Crystal & Symmetry & Case & Functional & Remark & Result \\
\hline
S segregants at the asymmetric 52.2° Σ75 (3 -4 0)/(2 -11 10) grain boundary in fcc Ir & - & lowest arrangement found, 3.61 solute atoms per nm² & DFT-r2SCAN & the solute changed the boundary's structure & d$_{min}$(S-Ir) 2.21 Å; Bader charge averaged over the sulfur impurity atoms -0.28 e; mean Voronoi volume V$_{Vor}$ per S impurity atom 16.3 Å3 \\
a-InGaZnO$_{4}$ (cooling rate 270 K/ps) & - & In atom (bonded to 5 O; 3.53 Å from the defect) at an O vacancy (charge 0; the missing O was bonded to 2 In and 2 Zn; nearest metals In at 1.4 Å, Zn at 2.0 Å, Zn at 2.0 Å, Zn at 3.3 Å and Ga at 3.3 Å) & DFT-r2SCAN & not checked against measurements; a learned potential made the glass; the structure isn't a minimum in HSE06; includes a lasting rearrangement of the glass; with the core hole its sign may differ & initial-state In 1s binding energy relative to the average for indium in the defect-free film 0.39 eV; initial-state In 1s core-level binding energy shift relative to the same atom in the defect-free structure 0.10 eV \\
Ce-alloyed polar Pca2₁ HfO$_{2}$ with Ce on 6.25% of cation sites & - & (001) film at -2% biaxial strain, one quasi-random Hf30Ce2O64 cell, uniform polarization reversal with oxygen crossing the cation planes, through Pbcm & HSE06 on r2SCAN+rVV10 geometries & - & calculated band-gap energy (at the transition state) 3.95 eV \\
Cl-terminated Si(100)-(2×1) (one Cl per dimer atom) & - & one impact of a neutral 25 eV Ar atom, incident along the normal, aimed at a point 0.1 Å from the highest Si atom, on a line that passes 0.75 Å from Cl 1.9 Å above the top and 0.10 Å from Si at the top, slab at 0 K, depths below the host's highest atom, negative above it & r2SCAN molecular dynamics & one trajectory, not a mean & slab KE at t = 1.2 fs 0.00 eV; slab KE at t = 7.1 fs 0.00 eV; slab KE at t = 13 fs 0.02 eV; slab KE at t = 19.3 fs 0.61 eV; slab KE at t = 23.8 fs 3.60 eV; slab KE at t = 29.6 fs 11.07 eV \\
non-crystalline Si$_{3}$N$_{4}$ with 4.3 surface NH$_{2}$ and 4.3 surface NH per square nanometer & - & reaction [C5H8O2]H* + RuO4 → [C5H8O2]ORuO2(OH)* at a full inhibitor layer of pivalic acid (bound by tBuCOOH + NH2* → C5H9O2* + NH3; 3.4 per nm²), 1.16 nm² cell & HSE06-D3(BJ)//r2SCAN+rVV10 & not checked against measurements; its edge-sharing tetrahedra may be unusually reactive; one patch of a glass that a learned potential made; the slab has a lower form & ΔE$_{r}$ for forming the adsorbed products from the non-interacting reactants -1.76 eV \\
free-standing (111) slab of polar orthorhombic (Pca21) HfO$_{2}$ with 2 cation layers & - & polar axis c, 1×2 cell, with 1 × (O²⁻ added on the positive face and O²⁻ taken off on the negative face) per 90 Å² cell, faces named by its polarization as cut & one-shot HSE06 on r2SCAN+rVV10 orbitals and geometries & not checked against measurements; the film left that phase as it relaxed, and what it became depends on the search; the k-mesh can miss a band edge & IP of the P+ surface 7.51 eV; ionization energy of the negative polar surface 8.00 eV; electron affinity of the positive polar surface 1.89 eV; depth of the conduction band minimum below the vacuum level of the negative polar face 2.38 eV; calculated band-gap energy (counting any surface states) 5.62 eV \\
the aqueous cleavage of the Si-O bond of Si(OH)3-OSiH3 (a cluster model of SiO2) by OH⁻ with N(CH3)4⁺ & - & 3 further explicit waters, etchant at 1 mol/L, its parts already together, associative path & LC-ωPBE-D3(BJ)/SMD//B3LYP-D4 & this method missed its lab check; the change with temperature is unreliable & base-10 logarithm of the per-bond Eyring rate in s⁻¹ at 80 °C and a pre-associated etchant concentration of 1 mol L⁻¹ 4.2 \\
Si(001)-(2×1) with H on the surrounding sites and one subsurface Sn atom right under the reaction site & - & reaction SiHCl3(g) → SiHCl2* + Cl* (dissociative adsorption) at the two atoms of one dimer (bare Si and bare Si), 2.36 nm² cell & r2SCAN+rVV10 & - & zero-point vibrational contribution to the activation energy out of the adsorbed precursor state -0.01 eV; ZPE correction to the transition state energy, referenced to the separated reactants 0.00 eV; ZPE shift of the initial-state adsorption energy (before reaction) 0.01 eV; ΔE$_{ZPE}$ of the product state, referenced to the separated reactants 0.03 eV \\
amorphous In-Zn-O with In:Zn = 1:1 & - & H atom (neighbours In at 1.80 Å (which has 4 O), In at 2.03 Å (5 O); nearest O at 2.64 and 2.76 Å) at an O vacancy holding one H (charge -1; as H on metal; the missing O was bonded to 2 In and 1 Zn; nearest metals In at 1.9 Å, Zn at 2.1 Å, In at 2.2 Å, In at 3.2 Å and Zn at 3.6 Å) & DFT-r2SCAN & such values missed their lab check, which had only other elements; a learned potential made the glass; the structure isn't a minimum in HSE06; it may ionize in a larger cell; metals trap two of the electrons, and in HSE06 such forms are almost never as stable as charge +1 & ²H quadrupole coupling constant C_Q 0.073 MHz; electric field gradient asymmetry parameter 0.03 \\
a free-standing (001) film of 8 cation layers cut from polar orthorhombic (Pca21) ZrO2 & - & polar axis c, bare, faces named by its polarization as cut & PBEsol on r2SCAN+rVV10 geometries & not checked against measurements; the film left that phase as it relaxed, and what it became depends on the search & slab energy in excess of the bulk crystal divided by the total area of both surfaces 1.471 J m⁻²; energy measured from that of the bulk P21/c monoclinic structure 358.7 meV per cation; vacuum level offset ΔE$_{vac}$ (positive polar face minus negative polar face) -0.04 eV \\
TiF$_{4}$ + HN(CH$_{3}$)$_{2}$ → Ti(N(CH$_{3}$)$_{2}$)F$_{3}$ + HF (protonolysis, gas phase) & - & - & CCSD(T)//ωB97X-D3(BJ) & the same calculation in ωB97M-V missed its lab check on transition metals' reaction enthalpies & H(products) − H(reactants) at 298 K 55.3 kJ mol⁻¹ \\
Ta & Im-3m & interstitial S & DFT-PBEsol & not checked against measurements & formation energy relative to the most stable S site 0.00 eV \\